{"compound": "NiPt₂W", "space_group": "P4/mmm", "method": "WC", "density of states within about 0.4 eV of the Fermi level [states/eV per atom]": 1.349}
{"compound": "Ta4Se3S5", "space_group": "P3m1", "method": "r2SCAN+rVV10", "density of states within about 0.4 eV of the Fermi level [states/eV per atom]": 0.455}
{"compound": "MoB₂", "space_group": "P6₃/mmc", "system": "at the lattice parameters of CrB₂", "method": "r2SCAN-L", "density of states within about 0.4 eV of the Fermi level [states/eV per atom]": 0.212}
{"compound": "Bi₃Sn₂Ag", "space_group": "Cc", "method": "GGA-PBEsol", "density of states within about 0.4 eV of the Fermi level [states/eV per atom]": 0.234}
{"compound": "InAl₃V₂Hf", "space_group": "Fmm2", "method": "HSE", "density of states within about 0.4 eV of the Fermi level [states/eV per atom]": 0.381, "shear modulus (Hill average) [GPa]": 81.72, "Young's modulus (Hill average) [GPa]": 204.1, "highest zone-centre vibration of the computed cell [cm⁻¹]": 383.9, "energy of mixing from HfV2In4 and HfV2Al4 in the I4/mmm structure [meV/atom]": 24.98, "Poisson's ratio (Hill average)": 0.249}
{"compound": "Sn₃TiSe₈", "space_group": "P2/m", "system": "uniaxial [100] strain of +3.6%", "method": "HSEsol", "density of states within about 0.4 eV of the Fermi level [states/eV per atom]": 0.160}
{"compound": "PtPd₂NiV₈", "space_group": "C2/m", "method": "HSE03", "density of states within about 0.4 eV of the Fermi level [states/eV per atom]": 0.818}
{"compound": "Ta2WSnSe8", "space_group": "P3m1", "method": "rSCAN", "density of states within about 0.4 eV of the Fermi level [states/eV per atom]": 0.417}